{"compound": "Sn2Ti6O", "space_group": "#139", "method": "DFT (r2SCAN)", "states at the Fermi level per eV per atom of its element (Ti 3d)": 0.92, "states at the Fermi level per eV per atom of its element (Sn 5s)": 0.010, "states at the Fermi level per eV per atom of its element (Sn 5p)": 0.20, "states at the Fermi level per eV per atom of its element (O 2p)": 0.088}
{"compound": "Sn5Cr3Li4O16", "space_group": "#8", "method": "r²SCAN+U", "states at the Fermi level per eV per atom of its element (Cr 3d)": 0.074, "states at the Fermi level per eV per atom of its element (Sn 5s)": 0.025, "states at the Fermi level per eV per atom of its element (Sn 5p)": 0.004, "states at the Fermi level per eV per atom of its element (O 2p)": 0.009}
{"compound": "CaRh2Zn2", "space_group": "P4/mbm", "method": "DFT (r2SCAN)", "states at the Fermi level per eV per atom of its element (Ca 3d)": 0.26, "states at the Fermi level per eV per atom of its element (Rh 4d)": 0.39, "states at the Fermi level per eV per atom of its element (Zn 3d)": 0.009}
{"compound": "BiPd4Mg", "space_group": "#12", "method": "DFT (r2SCAN)", "states at the Fermi level per eV per atom of its element (Pd 4d)": 0.33, "states at the Fermi level per eV per atom of its element (Bi 6s)": 0.095, "states at the Fermi level per eV per atom of its element (Bi 6p)": 0.60}
{"compound": "Mo5Nb6Ge", "space_group": "#71", "method": "DFT (r2SCAN)", "states at the Fermi level per eV per atom of its element (Nb 4d)": 0.44, "states at the Fermi level per eV per atom of its element (Mo 4d)": 0.48, "states at the Fermi level per eV per atom of its element (Ge 4s)": 0.050, "states at the Fermi level per eV per atom of its element (Ge 4p)": 0.24}
{"compound": "AuPd7As2", "space_group": "#139", "method": "DFT (r2SCAN)", "states at the Fermi level per eV per atom of its element (Pd 4d)": 0.39, "states at the Fermi level per eV per atom of its element (Au 5d)": 0.22, "states at the Fermi level per eV per atom of its element (As 4s)": 0.068, "states at the Fermi level per eV per atom of its element (As 4p)": 0.59}
{"compound": "BiSn2Au", "space_group": "#160", "method": "r²SCAN+rVV10", "states at the Fermi level per eV per atom of its element (Au 5d)": 0.12, "states at the Fermi level per eV per atom of its element (Sn 5s)": 0.11, "states at the Fermi level per eV per atom of its element (Sn 5p)": 0.50, "states at the Fermi level per eV per atom of its element (Bi 6s)": 0.037, "states at the Fermi level per eV per atom of its element (Bi 6p)": 0.71}
{"compound": "MgPt7Sb2", "space_group": "I4/mmm", "method": "DFT (r2SCAN)", "states at the Fermi level per eV per atom of its element (Pt 5d)": 0.38, "states at the Fermi level per eV per atom of its element (Sb 5s)": 0.050, "states at the Fermi level per eV per atom of its element (Sb 5p)": 0.35}